Calculated properties

SevenNet-l3i5 (machine-learned potential) run on K2HfH2F4 (Amm2) finished: compression modulus = 44 GPa
DFT (PBEsol) run on intermetallic TiV5 (P2/m) finished: compression modulus = 176 GPa
DFT (r2SCAN) run on BaAlAs2O8 (P-3m1) finished: compression modulus = 76 GPa
DFT (PBEsol) run on intermetallic Y5Pd4In (P4/mmm) finished: compression modulus = 90 GPa
r2SCAN+D3(BJ) run on AsO (P-1) finished: compression modulus = 37 GPa
MACE-MPA-0 (machine-learned potential) run on Ti8Co3Ni (C2/m) finished: compression modulus = 151 GPa
PET-OMat-S (machine-learned potential) run on Ti3Ir (Immm) finished: compression modulus = 151 GPa
DFT (PBEsol) run on hafnium oxide (Hf4O) (Fdd2) finished: compression modulus = 147 GPa
SevenNet-0 (machine-learned potential) run on Y3Cu4Si2Ge2 (Cm) finished: compression modulus = 106 GPa
DFT (PBEsol) run on Hf2Zr3C5 (C2/m) finished: compression modulus = 242 GPa
PET-OMat-S (machine-learned potential) run on intermetallic SrAu2ZnGa (I-4m2) finished: compression modulus = 61 GPa
PET-OMat-S (machine-learned potential) run on intermetallic HfZr5Fe8In2 (C2/m) finished: compression modulus = 146 GPa
DFT (PBEsol) run on PbCd3Se3S (Cm) finished: compression modulus = 36 GPa
PET-OMat-S (machine-learned potential) run on Ti4Hf2Ir4Co2Al3Ga (Fmm2) (remark: doubtful: it relaxed to a cell whose proportions differ from the given one's by over 8%) finished: compression modulus = 163 GPa
DFT (PBEsol) run on Ta3V3Si2 (R32) finished: compression modulus = 205 GPa
DFT (PBEsol) run on VRh2Pt (Ama2) finished: compression modulus = 287 GPa
DFT (PBEsol) run on intermetallic CoNi2 (Immm) finished: compression modulus = 236 GPa
MACE-MPA-0 (machine-learned potential) run on MnPt6Zn5 (Cmmm) (remark: not the ground state) finished: compression modulus = 182 GPa
DFT (PBEsol) run on SrCuCrAs2 (I-4m2) finished: compression modulus = 64 GPa
PET-OMat-S (machine-learned potential) run on Cs3RbPt2Bi4 (Amm2) finished: compression modulus = 14 GPa
SevenNet-0 (machine-learned potential) run on intermetallic FeNi6 (Immm) finished: compression modulus = 184 GPa
PET-OMat-S (machine-learned potential) run on Sn3Ge5Si4 (Pm) finished: compression modulus = 56 GPa
DFT (PBEsol) run on titanium manganese oxide (TiMnO4) (P2/c) (remark: not the ground state) finished: compression modulus = 231 GPa
PET-OMAD-S (machine-learned potential) run on LuSc3CS3 (Amm2) finished: compression modulus = 108 GPa